According to rev-vdW-DF2, the dissociation of adsorbed BH3 into adsorbed BH2 and H on Cl-precovered Mo(110) (5.3 Cl atoms per nm²) (A = 1.12 nm²) (remark: this method missed its lab check on clean surfaces' barriers; the layer rearranges into a higher form than its reference, and a lower one may exist) has a reverse activation barrier from the separately adsorbed products of 0.57 eV.